Calculated properties

Task: estimate the PBE result for a nanosheet of Td-WTe$_2$ (2 layers) (remark: doubtful: the average over energy may be far from the value at the Fermi level itself, and can even change the other way).
Answer: N(E) within ~0.2 eV of E$_F$ 0.191 states/eV per atom

Task: estimate the PBE result for the (101) facet of ruthenium nickel silicide (RuNiSi$_4$) (P4/mmm, #123) (9.5 Å film).
Answer: N(E) within ~0.2 eV of E$_F$ 0.522 states/eV per atom

Task: estimate the r2SCAN result for the (110) facet of B2 TaW (6.9 Å film).
Answer: N(E) within ~0.2 eV of E$_F$ 0.878 states/eV per atom

Q: What does PBE give for the (010) facet of C54 TiSi$_2$ (8.1 Å film)?
A: The N(E) within ~0.2 eV of E$_F$ is 0.522 states/eV per atom.